Simulation summary

Compound & Space group & System & Method & Result \\
\hline
tetragonal NbHfTi2C4 & P4mm & - & DFT (r2SCAN) & N(E) within ~0.2 eV of EF 0.225 states/eV per atom \\
BaLaTe2 & R-3m & - & DFT (PBEsol) & N(E) within ~0.2 eV of EF 0.500 states/eV per atom; mean magnitude of the group velocity on the Fermi surface 5.299 10⁵ m/s; Hill-averaged shear modulus GH 23.06 GPa; Hill-averaged Young's modulus 59.13 GPa; C11 74.27 GPa; C12 22.77 GPa \\
monoclinic Ag5Pt2 & C2/m & - & HSEsol+SOC & N(E) within ~0.2 eV of EF 0.231 states/eV per atom \\
orthorhombic Rh2Ta & Cmmm & biaxially strained by +1.6% in the (001) plane & hybrid DFT (HSE06) & N(E) within ~0.2 eV of EF 0.309 states/eV per atom; strain-induced change in total energy 9.770 meV per atom; mean biaxial stress (tension positive) 6.402 GPa \\
hexagonal AgPdC2 & P6_3/mmc & - & DFT (r2SCAN) & N(E) within ~0.2 eV of EF 0.477 states/eV per atom \\
trigonal Pt2NbS3Se3 & P3m1 & - & HSE06+D3(BJ) & N(E) within ~0.2 eV of EF 0.224 states/eV per atom \\
tetragonal Co2MnMg & P4/mmm & biaxially strained by -0.75% in the (001) plane & r²SCAN+SOC & N(E) within ~0.2 eV of EF 0.829 states/eV per atom; maximum local spin moment 2.611 Bohr magnetons; max. abs. orbital moment on a single atom 0.021 Bohr magnetons \\
cubic GaTi3 & Pm-3n & - & DFT (LDA) & N(E) within ~0.2 eV of EF 1.197 states/eV per atom \\
tetragonal Al4MgAgLa & P4/mmm & in the LaAgMgIn4 lattice & r²SCAN+rVV10 & N(E) within ~0.2 eV of EF 0.459 states/eV per atom \\
Mg4IrPtSi2 & P-6m2 & on the lattice of Mg4IrPtAl2 & r²SCAN+SOC & N(E) within ~0.2 eV of EF 0.151 states/eV per atom \\
rhombohedral TiW2Si2C5 & R3m & +1% uniaxial deformation along [0001] & DFT (r2SCAN) & N(E) within ~0.2 eV of EF 0.331 states/eV per atom; strain-induced change in total energy 1.253 meV per atom; σ_uniaxial (tensile > 0) 3.513 GPa \\
D022 Al3Ta & I4/mmm & [100]–[001] shear strain: +0.75% & DFT (r2SCAN) & N(E) within ~0.2 eV of EF 0.150 states/eV per atom; mean magnitude of the group velocity on the Fermi surface 3.375 10⁵ m/s; strain-induced change in total energy 0.321 meV per atom; σ_shear 0.876 GPa \\
NbRuN2 & Pmc21 & - & DFT (r2SCAN) & N(E) within ~0.2 eV of EF 0.414 states/eV per atom \\
trigonal Zn2Au2LaMg & P-3m1 & - & revTPSS & N(E) within ~0.2 eV of EF 0.566 states/eV per atom \\
PtSnTe3S & P3m1 & - & LDA (VWN) & N(E) within ~0.2 eV of EF 0.400 states/eV per atom \\
tetragonal CdTi2 & I4/mmm & - & AM05 & N(E) within ~0.2 eV of EF 0.655 states/eV per atom; mean magnitude of the group velocity on the Fermi surface 2.862 10⁵ m/s \\
hexagonal SnCuBa & P-6m2 & - & AM05 & N(E) within ~0.2 eV of EF 0.797 states/eV per atom; mean magnitude of the group velocity on the Fermi surface 3.877 10⁵ m/s \\
WZrS2Se2 & P3m1 & -0.8% biaxial strain in the (0001) plane & DFT (LDA) & N(E) within ~0.2 eV of EF 0.261 states/eV per atom \\
orthorhombic NiRh2Mg3 & Cmmm & - & hybrid DFT (HSE06) & N(E) within ~0.2 eV of EF 0.337 states/eV per atom \\
tetragonal CuAgZr2 & P4mm & - & MS-PBEl & N(E) within ~0.2 eV of EF 0.571 states/eV per atom; mean magnitude of the group velocity on the Fermi surface 4.850 10⁵ m/s \\
tetragonal CuO & P4_2/mmc & -0.8% uniaxial deformation along [100] & rSCAN & N(E) within ~0.2 eV of EF 0.553 states/eV per atom; mean magnitude of the group velocity on the Fermi surface 2.966 10⁵ m/s \\
ZrAgSn & P63mc & - & LAK & N(E) within ~0.2 eV of EF 0.314 states/eV per atom \\
rhombohedral AgLi & R-3m & - & DFT (PBEsol) & N(E) within ~0.2 eV of EF 0.328 states/eV per atom; mean magnitude of the group velocity on the Fermi surface 10.06 10⁵ m/s; unscreened plasma energy averaged over polarisation directions 7.775 eV; Drude plasma frequency for light polarized in the basal plane 8.274 eV; free-carrier plasma energy in the c direction 6.667 eV; mean ρ0 × λ over crystal directions 8.840 10⁻¹⁶ Ω m² \\
tetragonal In2AuPd & P4/mmm & in the PdNiIn2 lattice & MS2 & N(E) within ~0.2 eV of EF 0.241 states/eV per atom; mean magnitude of the group velocity on the Fermi surface 11.35 10⁵ m/s \\
Cu3Au-type SnNi3 & - & - & DFT (r2SCAN) & N(E) within ~0.2 eV of EF 0.665 states/eV per atom; mean magnitude of the group velocity on the Fermi surface 1.503 10⁵ m/s \\
hexagonal In3Cu2Sc & P6/mmm & - & hybrid DFT (HSE06) & N(E) within ~0.2 eV of EF 0.311 states/eV per atom; Hill-averaged shear modulus GH 34.49 GPa; Hill-averaged Young's modulus 89.76 GPa; C11 112.8 GPa; C12 58.58 GPa; C13 48.66 GPa \\
rhombohedral Zn2Au2Pd & R-3m & at 6 GPa & DFT (PBEsol) & N(E) within ~0.2 eV of EF 0.219 states/eV per atom \\
monoclinic Ti2HfScO4 & P2/m & - & DFT (LDA) & N(E) within ~0.2 eV of EF 0.537 states/eV per atom \\
hexagonal PtRhTa & P6_3/mmc & - & OFR2 & N(E) within ~0.2 eV of EF 0.490 states/eV per atom \\
rhombohedral ordered InAs0.4Sb0.6 & R-3m & - & MVS & N(E) within ~0.2 eV of EF 0.433 states/eV per atom \\
tetragonal Au2AlCaBa & I-4m2 & in the BaCaMgAu2 lattice & HSE12s & N(E) within ~0.2 eV of EF 0.509 states/eV per atom \\
monoclinic Sn2Mg & C2/m & in the InSn2 lattice & DFT (LDA) & N(E) within ~0.2 eV of EF 0.516 states/eV per atom; mean magnitude of the group velocity on the Fermi surface 10.20 10⁵ m/s \\